According to r2SCAN+rVV10, butanethiol adsorbed on pristine NiSi(010) in the Pnma setting, where b is the smallest lattice parameter (surface cell area 1.13 nm²) (remark: the slab has a lower form) has a closest S···Ni contact, S of the molecule to Ni of the surface of 2.25 Å and a net charge of the adsorbed molecule by Bader charge analysis of 0.06 e.

At the r2SCAN meta-GGA level, As on O's site in ferroelectric LiNbO3 (R3c) shows a d_min(As–O), q = +3 of 1.84 Å, a displacement of As from the lattice site in charge state +3 of 1.30 Å, a d_min(As–O), q = +1 of 1.92 Å, a displacement of As from the lattice site in charge state +1 of 0.68 Å, a d_min(As–Li), q = -1 of 2.32 Å and a displacement of As from the lattice site in charge state -1 of 0.57 Å.

At the RPBE//rev-vdW-DF2 level, the reaction Ta((CH3)3CN)(N(CH3)2)3(g) + 2 SiH4(g) → TaSi2(s) + CH3C(CH2)CH3(g) + 2 CH3NCH2(g) + 2 HCN(g) + 15/2 H2(g) (remark: this method missed its lab check, putting depositions too far uphill) shows an E_elec(products) − E_elec(reactants) of 5.44 eV, a reaction Gibbs energy at 200 °C with all gaseous species at partial pressures of 1 bar of -1.86 eV, a reaction Gibbs energy at 300 °C with all gaseous species at partial pressures of 1 bar of -3.13 eV and a reaction Gibbs energy at 400 °C with all gaseous species at partial pressures of 1 bar of -4.41 eV.

At the DFT (PBEsol) level, substitutional Cl on the Si site at the Si-terminated CoSi2(111)/Ru(0001) coincidence interface (solute coverage 1 atom per 0.86 nm², 7:13 coincidence cell, 5.2° rotation, Ru strained 2% and 2%) (remark: the same calculation in r2SCAN missed its lab check; an idealized interface, with no sites tried inside the Ru; the conductor would break within itself first) shows a solute-induced change in the work of separation per solute atom in the Rice-Wang model, solute on the Ru side after fracture (negative = embrittling) of -3.17 eV.